Calculated properties

At the r2SCAN meta-GGA level, barium selenate (BaSeO4) (I4_1/a, No. 88) shows a vib. free energy (50 K) of 66 meV/atom, a vib. free energy (100 K) of 62 meV/atom, a vib. free energy (200 K) of 48 meV/atom, a vib. free energy (298 K) of 26 meV/atom, a vib. free energy (600 K) of -78 meV/atom and a vib. free energy (1000 K) of -270 meV/atom. At the r2SCAN meta-GGA level, sodium nickel hydride (NaNiH3) (Pm-3m, No. 221) shows a vib. free energy (50 K) of 130 meV/atom, a vib. free energy (100 K) of 129 meV/atom, a vib. free energy (200 K) of 123 meV/atom, a vib. free energy (298 K) of 113 meV/atom, a vib. free energy (600 K) of 58 meV/atom and a vib. free energy (1000 K) of -60 meV/atom. According to r2SCAN+rVV10, rubidium manganese telluride (Rb2MnTe2) (Ibam, No. 72) has a vib. free energy (50 K) of 15 meV/atom, a vib. free energy (100 K) of 6 meV/atom, a vib. free energy (200 K) of -28 meV/atom, a vib. free energy (298 K) of -73 meV/atom, a vib. free energy (600 K) of -256 meV/atom and a vib. free energy (1000 K) of -560 meV/atom. At the r2SCAN+U level, GaCrMoO6 (P42nm) shows a vib. free energy (50 K) of 74 meV/atom, a vib. free energy (100 K) of 73 meV/atom, a vib. free energy (200 K) of 66 meV/atom, a vib. free energy (298 K) of 53 meV/atom, a vib. free energy (600 K) of -22 meV/atom and a vib. free energy (1000 K) of -176 meV/atom. According to r2SCAN meta-GGA, Gd2W4O15 (P21/c) has a vib. free energy (50 K) of 69 meV/atom, a vib. free energy (100 K) of 66 meV/atom, a vib. free energy (200 K) of 54 meV/atom, a vib. free energy (298 K) of 33 meV/atom, a vib. free energy (600 K) of -65 meV/atom and a vib. free energy (1000 K) of -250 meV/atom. At the r2SCAN+rVV10 level, silicon monotelluride (SiTe) (Cmc2_1, No. 36) shows a vib. free energy (50 K) of 38 meV/atom, a vib. free energy (100 K) of 32 meV/atom, a vib. free energy (200 K) of 11 meV/atom, a vib. free energy (298 K) of -19 meV/atom, a vib. free energy (600 K) of -155 meV/atom and a vib. free energy (1000 K) of -392 meV/atom. At the r2SCAN+rVV10 level, lanthanum silver selenide (LaAgSe2) (P2_1/c, No. 14) shows a vib. free energy (50 K) of 20 meV/atom, a vib. free energy (100 K) of 14 meV/atom, a vib. free energy (200 K) of -14 meV/atom, a vib. free energy (298 K) of -52 meV/atom, a vib. free energy (600 K) of -216 meV/atom and a vib. free energy (1000 K) of -492 meV/atom. According to r2SCAN meta-GGA, barium magnesium fluoride (Ba2Mg3F10) (C2/m, No. 12) has a vib. free energy (50 K) of 50 meV/atom, a vib. free energy (100 K) of 48 meV/atom, a vib. free energy (200 K) of 36 meV/atom, a vib. free energy (298 K) of 15 meV/atom, a vib. free energy (600 K) of -89 meV/atom and a vib. free energy (1000 K) of -284 meV/atom. According to r2SCAN meta-GGA, BaO3 (Aea2) has a vib. free energy (50 K) of 56 meV/atom, a vib. free energy (100 K) of 53 meV/atom, a vib. free energy (200 K) of 37 meV/atom, a vib. free energy (298 K) of 13 meV/atom, a vib. free energy (600 K) of -99 meV/atom and a vib. free energy (1000 K) of -304 meV/atom. At the r2SCAN meta-GGA level, lanthanum gold oxide (La3AuO6) (P2/m, No. 10) shows a vib. free energy (50 K) of 52 meV/atom, a vib. free energy (100 K) of 50 meV/atom, a vib. free energy (200 K) of 37 meV/atom, a vib. free energy (298 K) of 15 meV/atom, a vib. free energy (600 K) of -90 meV/atom and a vib. free energy (1000 K) of -286 meV/atom. At the r2SCAN+rVV10 level, CaSb4Te7 (P-3m1, No. 164) shows a vib. free energy (50 K) of 16 meV/atom, a vib. free energy (100 K) of 8 meV/atom, a vib. free energy (200 K) of -22 meV/atom, a vib. free energy (298 K) of -65 meV/atom, a vib. free energy (600 K) of -241 meV/atom and a vib. free energy (1000 K) of -534 meV/atom. At the r2SCAN meta-GGA level, alpha-BaZn2As2 (Pnma) shows a vib. free energy (50 K) of 24 meV/atom, a vib. free energy (100 K) of 18 meV/atom, a vib. free energy (200 K) of -6 meV/atom, a vib. free energy (298 K) of -41 meV/atom, a vib. free energy (600 K) of -193 meV/atom and a vib. free energy (1000 K) of -454 meV/atom. At the r2SCAN meta-GGA level, potassium magnesium carbonate (K2Mg(CO3)2) (R-3m, No. 166) shows a vib. free energy (50 K) of 94 meV/atom, a vib. free energy (100 K) of 93 meV/atom, a vib. free energy (200 K) of 83 meV/atom, a vib. free energy (298 K) of 67 meV/atom, a vib. free energy (600 K) of -15 meV/atom and a vib. free energy (1000 K) of -173 meV/atom. At the r2SCAN meta-GGA level, KCaP3O9 (P-6c2) shows a vib. free energy (50 K) of 91 meV/atom, a vib. free energy (100 K) of 89 meV/atom, a vib. free energy (200 K) of 79 meV/atom, a vib. free energy (298 K) of 62 meV/atom, a vib. free energy (600 K) of -20 meV/atom and a vib. free energy (1000 K) of -180 meV/atom. According to r2SCAN+rVV10, LaAs2 (P21/c) has a vib. free energy (50 K) of 25 meV/atom, a vib. free energy (100 K) of 20 meV/atom, a vib. free energy (200 K) of -2 meV/atom, a vib. free energy (298 K) of -36 meV/atom, a vib. free energy (600 K) of -183 meV/atom and a vib. free energy (1000 K) of -438 meV/atom. According to r2SCAN+U, bismuth aluminum chromium oxide (Bi2AlCrO6) (R3, No. 146) has a vib. free energy (50 K) of 63 meV/atom, a vib. free energy (100 K) of 61 meV/atom, a vib. free energy (200 K) of 51 meV/atom, a vib. free energy (298 K) of 33 meV/atom, a vib. free energy (600 K) of -57 meV/atom and a vib. free energy (1000 K) of -233 meV/atom. According to r2SCAN meta-GGA, Ho2Ti2O7 (Fd-3m) has a vib. free energy (50 K) of 63 meV/atom, a vib. free energy (100 K) of 60 meV/atom, a vib. free energy (200 K) of 49 meV/atom, a vib. free energy (298 K) of 30 meV/atom, a vib. free energy (600 K) of -65 meV/atom and a vib. free energy (1000 K) of -246 meV/atom. According to r2SCAN meta-GGA, germanium disulfide (GeS2) (I-42d, No. 122) has a vib. free energy (50 K) of 43 meV/atom, a vib. free energy (100 K) of 40 meV/atom, a vib. free energy (200 K) of 24 meV/atom, a vib. free energy (298 K) of -1 meV/atom, a vib. free energy (600 K) of -118 meV/atom and a vib. free energy (1000 K) of -332 meV/atom. At the r2SCAN meta-GGA level, ZnRu2O6 (P321) shows a vib. free energy (50 K) of 70 meV/atom, a vib. free energy (100 K) of 69 meV/atom, a vib. free energy (200 K) of 62 meV/atom, a vib. free energy (298 K) of 49 meV/atom, a vib. free energy (600 K) of -28 meV/atom and a vib. free energy (1000 K) of -186 meV/atom. According to r2SCAN meta-GGA, magnesium selenide (MgSe2) (Pnnm, No. 58) has a vib. free energy (50 K) of 31 meV/atom, a vib. free energy (100 K) of 26 meV/atom, a vib. free energy (200 K) of 7 meV/atom, a vib. free energy (298 K) of -24 meV/atom, a vib. free energy (600 K) of -160 meV/atom and a vib. free energy (1000 K) of -401 meV/atom. At the r2SCAN meta-GGA level, CoNbSn half-Heusler shows a vib. free energy (50 K) of 36 meV/atom, a vib. free energy (100 K) of 34 meV/atom, a vib. free energy (200 K) of 19 meV/atom, a vib. free energy (298 K) of -7 meV/atom, a vib. free energy (600 K) of -127 meV/atom and a vib. free energy (1000 K) of -345 meV/atom. At the r2SCAN meta-GGA level, ordered Mg0.75Zn0.25O (Pm-3m, No. 221) shows a vib. free energy (50 K) of 68 meV/atom, a vib. free energy (100 K) of 67 meV/atom, a vib. free energy (200 K) of 62 meV/atom, a vib. free energy (298 K) of 49 meV/atom, a vib. free energy (600 K) of -26 meV/atom and a vib. free energy (1000 K) of -181 meV/atom. At the r2SCAN meta-GGA level, syngenite K2Ca(SO4)2·H2O shows a vib. free energy (50 K) of 111 meV/atom, a vib. free energy (100 K) of 109 meV/atom, a vib. free energy (200 K) of 98 meV/atom, a vib. free energy (298 K) of 80 meV/atom, a vib. free energy (600 K) of -3 meV/atom and a vib. free energy (1000 K) of -164 meV/atom. According to r2SCAN meta-GGA, CaGaGeNSr (P2_1/m, No. 11) has a vib. free energy (50 K) of 37 meV/atom, a vib. free energy (100 K) of 34 meV/atom, a vib. free energy (200 K) of 17 meV/atom, a vib. free energy (298 K) of -11 meV/atom, a vib. free energy (600 K) of -138 meV/atom and a vib. free energy (1000 K) of -364 meV/atom.